crystal  space group  experiment  functional  heat of formation [eV per atom]
strontium carbide-I  -  formation enthalpy = -84.5 kJ/mol (tetragonal, 298 K)  r2SCAN+D4  -0.12
rock-salt YN  Fm-3m  formation enthalpy = -71.5 kcal/mol (fcc, 298 K)  HSE06+D3  -2.01